Simulation summary

With rev-vdW-DF2, we obtain for the reaction Ni(iPr-amd)2* → Ni(iPr-amd)* + iPr-amd* on Ni/Si-terminated NiSi(111) precovered with 1.3 N(CH3)2 per nm² (1.54 nm² cell, iPr-amd: N,N'-diisopropylacetamidinate) (remark: this method missed its lab check on clean surfaces' barriers; the surface itself rearranges; the layer rearranges into a higher form than its reference, and a lower one may exist; the clean surface was searched harder than the layer; DFT didn't follow the whole path; the clean surface's value is doubtful) a coverage-induced shift of the transition-state energy from its clean-surface value, both relative to the gas phase of 0.48 eV.

Calculations on the elementary step CoH(PF3)4* → Co(PF3)4* + H* on the Si-terminated (111) surface of CoSi2 at a preadsorbed Si coverage of 16.1 nm⁻² (supercell area of 1.49 nm²) with harmonic transition-state theory on rev-vdW-DF2 (remark: this method missed its lab check on clean surfaces' barriers; no saddle, and the path may rise further; may be too fast, as any rise to the separated fragments isn't counted) yield a log10 of the forward rate constant in s⁻¹ at 200 °C of 11.1, a log10 of the forward rate constant in s⁻¹ at 300 °C of 11.5, a log10 of the forward rate constant in s⁻¹ at 400 °C of 11.7 and a log10 of the reaction probability per incident gas molecule at 300 °C of -1.9.

With hybrid DFT (HSE06), we obtain for interstitial oxygen in amorphous indium gallium zinc oxide (In:Ga:Zn = 2:3:1) (site stable as a peroxide at charge 0, O coordinated by Ga (1.90 Å) and In (2.16 Å), its partner O by Ga (1.94 Å) and Zn (2.18 Å), with E_F at the CBM and the chemical potential taken from ½O2) (remark: a learned potential made the glass; not checked against measurements, and a related check on crystals missed; one site in one model) a defect formation energy E^f[X^q] for q = 0 of 0.95 eV.

With DFT-PBEsol, we obtain for rutile TiO2 with 1 Zn for Ti and 2 Sb for Ti in 16 formula units (lowest arrangement found, stress-free, space group P1, the ideal rutile cell's axes a ≤ b, single domain at 0 K and fixed strain) (remark: the same calculation in r2SCAN+rVV10 missed its lab check; the rutile cell can't hold a distortion that may lower it; a very soft mode makes the permittivity uncertain along one axis; functionals disagree on whether it's polar; the cell is polar, so this may be a frozen ferroelectric's response; undoped rutile TiO2 comes out much too soft) a ⟨ε_s⟩ of 217, a static dielectric constant ε_0 in the a direction of 99.7, an ε_b(0) of 101 and a static dielectric constant along c of 451.

With rev-vdW-DF2//r2SCAN+rVV10, we obtain for the reaction O-TaCl4* + H2O → O-TaCl3(OH)* + HCl (co-reactant's ligand exchange; following O-H* + TaCl5 → O-TaCl4* + HCl; the grafted Ta is bonded to two O of the surface) on hydroxylated m-HfO2(001) (7.6 bridging OH nm⁻²) (cell area 1.06 nm²) (remark: r2SCAN+rVV10 missed its lab check on barriers; a higher saddle may lie on the way; the barrier may be largely the molecule's release from another site) an E(TS) − E(adsorbed reactants) of 1.13 eV, an energy of the transition state with respect to the infinitely separated reactants of 0.05 eV and a reverse energy barrier starting from an intermediate of 0.42 eV.

With RPBE, we obtain for Ge at the symmetric [1-210] tilt grain boundary with (10-13) boundary plane in hcp Ru (0.67 nm² per solute atom) (remark: the same calculation in r2SCAN missed its lab check) a min E_seg vs. substitutional solute in bulk Ru (E_seg < 0: segregation favored) of -0.71 eV.

With r2SCAN-D4//ωB97X-D3(BJ), we obtain for the gas-phase protolysis MoH2Cp2 + HBr → MoHCp2Br + H2 (remark: the same calculation in ωB97M-V missed its lab check on activation energies) an enthalpy of activation at 298 K (singlet pathway, from separated reactants) of 74.8 kJ/mol.

With rev-vdW-DF2, we obtain for decomposition of adsorbed Pt(CH3)2(CO)2 to adsorbed Pt(CH3)2(CO) and adsorbed CO on the Pt(111) surface a length of the breaking Pt-C bond in the transition state of 2.56 Å, a modulus of the imaginary harmonic frequency of the transition structure on a rigid slab of 157 1/cm, a Bader charge on the adsorbate in the transition state (net) of 0.08 e and a ΔE_ZPE‡ for the forward reaction of -0.02 eV.

With DFT (r2SCAN), we obtain for polar o-Hf0.5Zr0.5O2 with 6.25% of the cations replaced by Sn (Hf15Zr15Sn2O64 SQS (one configuration), (111) film strained biaxially by 0%, collective polarization reversal, o-t-o path) (remark: the same calculation in r2SCAN+rVV10 missed its lab check; real films switch at far lower fields) an intrinsic E_c from the steepest slope of the path (forward) of 15.1 MV/cm and an E_c (intrinsic, max. path slope, backward) of 14.4 MV/cm.

With r2SCAN on r2SCAN+rVV10 geometries, we obtain for a slab model of the orthorhombic Pca21 Hf0.5Zr0.5O2 (111) surface (free-standing, 6 cation layers) (polar axis c, Hf and Zr in alternate planes, with 1 × (OH⁻ added on the positive face and H⁺ added on the negative face), doped with 2 N for O and 1 O vacancy per 45 Å² cell, dopants in the outermost cation layer at the polarization's positive face) (remark: not checked against measurements; includes a lasting rearrangement of the host) a nitrogen doping energy ΔE for film + NH3 → doped film + H2O of 2.130 eV per N.

Calculations on a Zn atom (bonded to 4 O; 3.65 Å from the defect) at interstitial H (charge +1; as a hydroxyl; nearest metals Zn at 2.3 Å, Zn at 2.4 Å, Ga at 2.5 Å, Zn at 2.5 Å and Zn at 2.5 Å) in amorphous Ga-Zn mixed oxide with a molar Ga-to-Zn ratio of 1:2 with HSE06 on r2SCAN geometries (remark: such values missed their lab check; a learned potential made the glass) yield a ⁶⁷Zn NQCC (C_Q) of 20.0 MHz.

Calculations on Zn on Si's site next to Zn on Si's site in diamond cubic Si (Fd-3m) (in its lowest form at each charge) with DD-r2SCAN yield a lowest eigenvalue of the elastic dipole tensor in charge state -1, with the Fermi level at the VBM (positive for lattice expansion) of -4.4 eV, a second-largest principal value of the elastic dipole tensor P_ij at q = -1 with the Fermi level at the valence band edge (positive sign for expansion) of 3.9 eV and an elastic dipole tensor, max. principal value (q = -1, E_F at VBM, > 0 for expansion) of 10.6 eV.

Calculations on the complex formed by an Al-for-La substitution and an Al-for-La substitution in A-type lanthana (charge +1, spin 1/2, about C1 symmetry, nucleus: La with 7 O at 2.35 to 2.81 Å, 2.81 Å from the atom with the most spin, mean of 2 alike) with hybrid DFT (HSE06) (remark: the isotropic part lacks core polarization) yield a lanthanum-139 principal hyperfine constant closest to zero of -9.51 MHz, a ¹³⁹La A-tensor principal component (intermediate in magnitude) of -10.7 MHz and an eigenvalue of the ¹³⁹La hyperfine interaction tensor with the largest absolute value of -13.3 MHz.

With RPBE, we obtain for a single fluorine atom on the (100) face of nickel a closest Ni separation at the energetically most favourable adsorption site of 1.97 Å, an adatom height at the lowest-energy site, relative to the outermost atom of the clean surface of 1.58 Å, an atoms-in-molecules (AIM) charge at the lowest-energy site of -0.67 e and an adatom local spin magnetic moment, magnitude, by Hirshfeld analysis at the energetically most favourable site of 0.07 Bohr magnetons.

With HSE06-D3(BJ)//r2SCAN+rVV10, we obtain for the ligand transfer F* + Sn(acac)2 → acac* + SnF(acac), which hands acac to a top Hf atom (originally bonded to 6 F) on HfF4(100) (1.52 nm² supercell) (remark: r2SCAN+rVV10 missed its lab check on barriers; a lower path may exist; a more strongly bound state lies off this path; no saddle was found) an overall activation barrier including product desorption (maximum energy increase from any state to a subsequent one) of 0.54 eV.

With PBE0-D3(BJ)/SMD//B3LYP-D4, we obtain for Si-H bond breaking of SiH(GeH3)2-H, modeling SiGe, through acid hydrolysis with H3O⁺ in aqueous medium (direct reaction in 1 M etchant without forming an adduct, 3 extra explicit solvent waters) (remark: this method missed its lab check; the change with temperature is unreliable; probably too high, as the hydronium must stay beside the bond) a per-bond log10 TST rate (rate in s⁻¹) for 1 M etchant at T = 80 °C of -7.7 and a per-bond log10 TST rate (rate in s⁻¹) for 1 M etchant at T = 160 °C of -5.5.